Task: estimate the r²SCAN result for the (11-20) surface of Mn3Fe5 (R-3m) (3.6 Å film) (remark: not the ground state; doubtful).
Answer: work function 4.44 eV

Task: estimate the r²SCAN result for a (111) film of intermetallic Sr2Rh (with a thickness of about 8 Å).
Answer: work function 2.38 eV

Q: What does PBEsol give for intermetallic PdPb2 (100) (I4/mcm) (17.2 Å slab)?
A: The work function is 3.92 eV.

Q: What does HSE06 give for intermetallic Au2Zn2Al (010) (Cmc2_1) (13.7 Å slab)?
A: The work function is 4.32 eV.

Task: estimate the rev-vdW-DF2 result for HfZrAsP (11-20) (P-3m1) (9.2 Å slab).
Answer: work function 4.22 eV

Task: estimate the PBEsol result for a (001) film of intermetallic Ta5Mo2 (approx. thickness: 14 Å, orientation: {310} (parent cubic basis), substitution: V for outermost Ta).
Answer: work function 3.90 eV

Task: estimate the r²SCAN result for a (0001)-oriented surface of Au2Sb (gold antimonide) (P6_3/mmc) (12.8 Å slab) (remark: doubtful).
Answer: work function 4.66 eV

Task: estimate the rVV10 result for a sheet of SnGeSb4Te8 (Pm) (2L) (remark: doubtful).
Answer: work function 5.26 eV

Q: What does optB88-vdW give for intermetallic Sr3Au2Sn2 (001) (C2/m) (15.1 Å slab)?
A: The work function is 3.35 eV.

Q: What does vdW-DF2 give for the (100) surface of Au3SnSb2 (I4/mmm) (8.0 Å film)?
A: The work function is 4.87 eV.

Q: What does LDA give for intermetallic Ni2CuAl (100) (I4/mmm) (9.3 Å slab)?
A: The work function is 4.92 eV.

Task: estimate the v2-sregTM result for intermetallic MgSc2Sn2 (100) (P4/mbm) (3.7 Å slab).
Answer: work function 3.88 eV

Task: estimate the r²SCAN result for intermetallic Ta4Nb5Rh (101) (P4/mmm) (9.6 Å slab).
Answer: work function 3.62 eV

Q: What does EV93 give for intermetallic LaYAgZn (110) (P4mm) (5.1 Å slab)?
A: The work function is 2.56 eV.

Q: What does PBEsol give for intermetallic Pd3Ni2 (001) (C2/c) (8.6 Å slab)?
A: The work function is 5.23 eV.

Q: What does r²SCAN give for a (10-10) film of intermetallic Mg3Y3Ir2Au (thickness: approx. 13 Å, indexing: ordered cell, substitution: La for outermost Y)?
A: The work function is 2.42 eV.

Task: estimate the r²SCAN result for the (001) surface of Ti7Mn2 (C2/m) (17.9 Å film).
Answer: work function 3.64 eV

Task: estimate the HSE06 result for intermetallic Fe2Ni5 (110) (C2/c) (8.0 Å slab).
Answer: work function 4.17 eV

Task: estimate the r²SCAN result for the (100) surface of WMo2O6 (P42/mnm) (4.9 Å film).
Answer: work function 4.84 eV

Q: What does HSE06 give for gamma-SrRh2As2 (100) (4.0 Å slab)?
A: The work function is 4.59 eV.

Q: What does HSE06 give for intermetallic Ru2CoNi2Al5 (110) (P4mm) (6.2 Å slab)?
A: The work function is 4.87 eV.

Task: estimate the HSE06 result for intermetallic Fe4Co3PtNi2 (010) (Amm2) (7.2 Å slab).
Answer: work function 4.30 eV

Task: estimate the LDA result for intermetallic TiVAl2 (100) (I4/mmm) (11.6 Å slab).
Answer: work function 4.38 eV

Q: What does LDA+SOC give for the (010) surface of URuB4 (Cmmm) (4.7 Å film)?
A: The work function is 3.62 eV.

Task: estimate the PBEsol result for the (001) surface of Mg3MoN3 (Cmcm) (6.7 Å film).
Answer: work function 3.50 eV

Q: What does r²SCAN give for intermetallic CoNi3Al3 (100) (Imm2) (6.6 Å slab)?
A: The work function is 4.35 eV.

Q: What does r²SCAN give for intermetallic La3Co3Bi (0001) (P6_3/m) (4.2 Å slab)?
A: The work function is 2.62 eV.

Task: estimate the BEEF-vdW result for a (110) film of intermetallic Ta5Nb4Pt (approx. thickness: 9 Å, orientation: {110} (parent cubic basis), substitution: Zr for outermost Nb).
Answer: work function 4.45 eV

Q: What does r²SCAN give for a (11-20)-oriented surface of SnGe3 (tin germanide) (R-3) (15.5 Å slab)?
A: The work function is 4.65 eV.

Q: What does SCAN+rVV10 give for a (010)-oriented surface of Nb2C (niobium carbide) (Pnma) (9.2 Å slab)?
A: The work function is 3.44 eV.

Q: What does BLYP give for a (11-20)-oriented surface of Ba2Ga3Si (barium gallium silicide) (P-6m2) (6.5 Å slab)?
A: The work function is 2.21 eV.

Task: estimate the MS-PBEl result for Sc3SiSe2 (010) (Immm) (10.8 Å slab).
Answer: work function 3.30 eV